[r²SCAN, from the optical spectrum] ThSbTe [P4/nmm, tetragonal]: ħω_p (Drude) = 4.15 eV
[DFT (r2SCAN)] NdPaO4 [P4/mmm, tetragonal]: volume = 13.6 Å³/atom
[r²SCAN+rVV10] Tl2In2Te3 [R-3m]: crystal density = 6.71 g/cc, cohesive energy of the solid = 2.86 eV/atom, Fermi-level density of states = 0.11 per eV per atom
[DFT (r2SCAN)] SiAsH [Cmc21, orthorhombic]: effective mass of electrons = 0.34 m₀
[hybrid DFT (HSE06)] CaBiO2Br [Cmcm, orthorhombic] (remark: without LO-TO splitting): highest Γ-point phonon frequency = 575 1/cm
[DFT (r2SCAN)] Sr2Tl3In3 [P-6m2, hexagonal]: heat of formation = -0.37 eV/atom
[r²SCAN+rVV10] HfPb9 [P4/mmm, tetragonal]: net spin moment = 0.00 μB/atom
[DFT (r2SCAN)] KIrSe2 [R-3m, rhombohedral]: heat of formation = -0.77 eV/atom
[DFT (r2SCAN)] K2HgSnS4 [I-42m]: net spin moment = 0.00 μB/atom
[r²SCAN+rVV10] scandium(II) fluoride [P-3m1, trigonal]: crystal density = 3.43 g/cc, energy above the convex hull of competing phases = 362 meV/atom, cohesive energy of the solid = 5.44 eV/atom, Fermi-level density of states = 0.16 per eV per atom
[r²SCAN with independent particles and G0W0's gap] Tc5ZnGa3Si6 [P1, triclinic], gap: G0W0, wavelength: 589, thickness: 500: spread of the absorption onset energy E_onset between polarisations = 0.20 eV, abs. coeff. (589 nm) = 34.03 per μm, theoretical maximum solar cell efficiency for a film 500 nm thick = 15.3 %, independent-particle electronic dielectric constant = 23.70
[BEEF-vdW] CsLa2Te3 [P-3m1, trigonal]: crystal density = 5.33 g/cc, Fermi-level density of states = 0.48 per eV per atom
[r²SCAN, of the electrons alone, at long wavelengths] Lu6(BO3)4(CO3)2(C2O4) [P21/c]: RI = 1.711, birefringence Δn = 0.054
[DFT-PBE] barium fluorohydride [P4/nmm, tetragonal], compare: mixture: DFT-PBE atomic volume = 17.94 Å³/atom, ΔE_f (PBE) = -2.139 eV/atom
[r²SCAN+rVV10] Ag3AsI6 [C2/m, monoclinic]: heat of formation = -0.22 eV/atom
[r²SCAN+rVV10] TlAgI2 [I4/mcm, tetragonal]: heat of formation = -0.51 eV/atom